crystal & space group & case & theory & remark & result \\
\hline
SnGaCl5 & Immm & - & DFT-PBEsol & - & direction-averaged hole mass m_h (harmonic mean) 0.582 m_0 \\
InSbSe & Cm & - & rev-vdW-DF2 & - & direction-averaged hole mass m_h (harmonic mean) 0.455 m_0 \\
Ga2Al3PAs4 & Imm2 & - & HLE17 & - & direction-averaged hole mass m_h (harmonic mean) 0.242 m_0 \\
Cs4TiO4 & C2/m & - & DFT-PBEsol & doubtful & direction-averaged hole mass m_h (harmonic mean) 5.059 m_0 \\
SnHg3S4 & P-43m & - & DFT-PBEsol & doubtful: the gap is so narrow that the bands may be inverted & direction-averaged hole mass m_h (harmonic mean) 0.896 m_0 \\
Pt5S8Se2 & P-3m1 & - & DFT (LDA) & - & direction-averaged hole mass m_h (harmonic mean) 0.733 m_0 \\
Ca2TeF2 & P-3m1 & -1% equibiaxial strain in (11-20) & r²SCAN+SOC & doubtful & direction-averaged hole mass m_h (harmonic mean) 0.590 m_0 \\
CsRbBr2I4 & R-3m & - & r²SCAN+rVV10 & - & direction-averaged hole mass m_h (harmonic mean) 1.556 m_0 \\
C19Cr2Fe3O19Sb2 & P-1 & - & DFT (LDA) & doubtful & direction-averaged hole mass m_h (harmonic mean) 3.972 m_0 \\
tetragonal CsAuBr3 perovskite & - & -2.4% (001) biaxial strain, out-of-plane dimension fixed & revTPSS & - & direction-averaged hole mass m_h (harmonic mean) 0.131 m_0; strain-induced change in total energy 5.713 meV per atom; direction-averaged in-plane stress σ_ip (positive for tension) -1.169 GPa \\
CaAgAsS4 & I-4 & - & MVS & doubtful & direction-averaged hole mass m_h (harmonic mean) 3.492 m_0 \\
Li2O & Pnma & - & DFT (r2SCAN) & - & direction-averaged hole mass m_h (harmonic mean) 1.563 m_0 \\
Mg7Se5Te2 & R3m & - & SCAN & - & direction-averaged hole mass m_h (harmonic mean) 0.548 m_0 \\
IAtCl2 & P-1 & - & r²SCAN+D3(BJ) & - & direction-averaged hole mass m_h (harmonic mean) 0.927 m_0; arithmetic mean of the Voigt and Reuss shear moduli 5.79 GPa; VRH-averaged elastic modulus E 14.59 GPa; Poisson's ratio from the Hill-averaged bulk and shear moduli 0.260 \\
AuAlO2 & Pna21 & - & vdW-DF-C09 & - & direction-averaged hole mass m_h (harmonic mean) 1.863 m_0 \\
MnSe & R-3m & - & DFT-PBEsol & - & direction-averaged hole mass m_h (harmonic mean) 0.178 m_0; maximum site-projected spin moment 4.081 μB \\
C8H7BrSe2 & P-1 & - & r²SCAN+D3(BJ)-ATM & - & direction-averaged hole mass m_h (harmonic mean) 1.887 m_0 \\
Sn4SiS4Se6 & P3m1 & - & DFT (r2SCAN) & - & direction-averaged hole mass m_h (harmonic mean) 0.547 m_0 \\
Cs2Pt4SeS5 & Cm & - & DFT (r2SCAN) & doubtful: two programs disagree under PBEsol & direction-averaged hole mass m_h (harmonic mean) 1.329 m_0 \\
CaK2Se2 & P-3m1 & +1.6% biaxial strain in the (10-10) plane & MS0 & doubtful & direction-averaged hole mass m_h (harmonic mean) 2.611 m_0 \\
GaPO4 & C2/m & - & DFT (r2SCAN) & doubtful & direction-averaged hole mass m_h (harmonic mean) 4.378 m_0 \\
SrCaTi4O10 & P1 & -3% biaxial strain in the (100) plane & DFT-PBEsol & doubtful & direction-averaged hole mass m_h (harmonic mean) 1.169 m_0 \\
C28H22O2S4 & P21/c & pressurized to 1.5 GPa & rVV10 & - & direction-averaged hole mass m_h (harmonic mean) 1.335 m_0 \\
S2As2O9 & P21/c & pressurized to 2 GPa & r²SCAN+D3(BJ)+SOC & doubtful & direction-averaged hole mass m_h (harmonic mean) 2.089 m_0 \\
GeSi3O8 & P2/m & - & GLLB-SC & - & direction-averaged hole mass m_h (harmonic mean) 1.545 m_0 \\
CdHg3Mg4S2Se6 & Cm & -2% [010] uniaxial strain & DFT (r2SCAN) & - & direction-averaged hole mass m_h (harmonic mean) 0.276 m_0; strain-induced change in total energy 1.590 meV per atom; uniaxial stress (+ tensile, − compressive) -0.925 GPa \\
La2YCu3O6 & C2/m & -1.5% equibiaxial strain in (001) & DFT (r2SCAN) & doubtful & direction-averaged hole mass m_h (harmonic mean) 2.052 m_0 \\
Cs2SnH5F & I4mm & - & DFT (LDA) & - & direction-averaged hole mass m_h (harmonic mean) 1.031 m_0 \\
InCdGaF6 & P312 & - & DFT (r2SCAN) & - & direction-averaged hole mass m_h (harmonic mean) 1.409 m_0; median energy of optical excitations 7.425 eV \\
PbB2Se4 & I422 & - & DFT-PBEsol & doubtful & direction-averaged hole mass m_h (harmonic mean) 0.409 m_0 \\
FeNb2S6 & Cm & +0.8% [010] uniaxial strain & rVV10 & doubtful & direction-averaged hole mass m_h (harmonic mean) 2.017 m_0 \\
MgZnO2 & P3m1 & -3% [11-20] uniaxial strain & LDA+U & doubtful & direction-averaged hole mass m_h (harmonic mean) 0.832 m_0 \\